We ran HSE06 ΔSCF on r2SCAN+rVV10 geometries on an N atom (in C9H17N2Zr; bonded to 2 C and Zr, and to Hf of the surface; one of 2 alike) of the adsorbed product of the step O-H* + ZrCp(NMe2)3 → O-Zr(C5H5)(NMe2)2* + HNMe2 on hydroxylated m-HfO2(001) at a bridging OH coverage of 7.6 nm⁻² (coverage 0.95 per nm²) (remark: not checked against measurements; the product may have lower forms) and found that its ΔEB N 1s relative to ZrCp(NMe2)3 in the gas phase, N with 2 C and Zr neighbours, averaged over 3 atoms is 0.03 eV.
We ran RPBE on r2SCAN geometries on an Ge atom inserted into amorphous W50Si20N30 (relaxed from the largest voids, mean over sites) (remark: the same calculation in r2SCAN missed its lab check; a learned potential made the glass; the glass settled further at some sites; some hops end in hardly any well; a lower path may be missing; other atoms move most in some hops; single hops understate the barrier to diffusion) and found that its smallest single-jump activation barrier is 2.11 eV and its E_sol at the TS of the minimum-barrier hop (vs. bulk Ge) is 2.68 eV.
When the aqueous cleavage of the Si-O bond of Si(CH2CH2CF3)(OH)2-OSiH3 (a cluster model of a low-k film or a silane's monolayer) by HF (3 further explicit waters, etchant at 1 mol/L, associative path) is calculated with ωB97M-V/SMD//B3LYP-D4 (remark: this method missed its lab check), the electronic energy change on forming the reactant complex from the isolated reactants is -38.8 kJ/mol, the electronic energy ΔE of transition state 1 (hydrogen transfer and Si–F bond formation) referenced to the free reactants is -3.9 kJ/mol, the Eel(INT1, adduct) − Eel(separated reactants) is -16.5 kJ/mol, the electronic energy ΔE of the second TS (transfer of H) measured from the separated reactants is -14.7 kJ/mol, the electronic energy of the second intermediate (adduct) relative to the isolated reactants is -23.6 kJ/mol and the ΔE(TS3, Si–O cleavage) relative to isolated reactants is -19.1 kJ/mol.
When the aqueous reaction NH2OH + H16Si10 (SMILES [SiH2]1[SiH]2[SiH2][SiH]3[SiH2][SiH]1[SiH2][SiH]([SiH2]2)[SiH2]3) → H19NOSi10 (SMILES NO[SiH]1[SiH2][SiH]2[SiH2][SiH]([SiH3])[SiH2][SiH]([SiH2]1)[SiH2]2) (undissociated molecules at 1 mol/L in pure water, no explicit solvent) is calculated with LC-ωPBE-D3(BJ)/SMD//B3LYP-D4 (remark: checked against only a few measurements), the Gibbs free energy of reaction at 25 °C is 1.5 kJ/mol.
We ran transition-state theory on r2SCAN+rVV10 with PBEsol's prefactor on a single Mg atom adsorbed at the B step edge (triangular microfacet) of Ru(0001) (remark: this method missed its lab check on barriers; the slab's magnetism may be an artefact) and found that its Γ_edge per path for hops along the step foot at 25 °C is 1.2e+08 s⁻¹, its Γ_edge per path for hops along the step foot at 100 °C is 9.1e+08 s⁻¹, its Γ_edge per path for hops along the step foot at 250 °C is 9.1e+09 s⁻¹ and its Γ_edge per path for hops along the step foot at 400 °C is 3.3e+10 s⁻¹.
When an ordered monolayer of the carboxylic acid C9H18O2 (R-COOH → RCOO* + ½ H2, R = octyl) on bare CoSi2(111), ending in a Si-Co-Si trilayer (3.28 molecules per nm², 2 per cell) is calculated with optB88-vdW on rev-vdW-DF2 geometries (remark: not checked against measurements; noisy by about 0.05 eV), the Φ_bare is 5.32 eV.
We ran harmonic transition-state theory on optB88-vdW//rev-vdW-DF2 on the reaction Al(CH3CH(CH2)CH3)(dmap)* → Al(dmap)* + CH3CH(CH2)CH3* on Al-terminated NiAl(100) (dmap: 1-dimethylamino-2-propoxide) (remark: the same calculation in rev-vdW-DF2 missed its lab check on barriers; the saddle has no imaginary mode on a rigid slab) and found that its log10 of the forward rate constant in s⁻¹ at 200 °C is 6.1, its log10 of the forward rate constant in s⁻¹ at 300 °C is 7.2, its log10 of the forward rate constant in s⁻¹ at 400 °C is 7.9 and its log10 of the reverse reaction rate per site in s⁻¹ at unit coverages and 300 °C is 4.6.
When polar orthorhombic (Pca21) Hf0.25Zr0.75O2 with Ge on 3.12% of the cation sites (stress-free, one quasi-random Zr24Hf7GeO64 cell, lowest unconstrained path found for polarization reversal in 32 formula units) is calculated with r2SCAN+rVV10 (remark: not checked against measurements), the ferroelectric switching barrier is 24.5 meV per formula unit.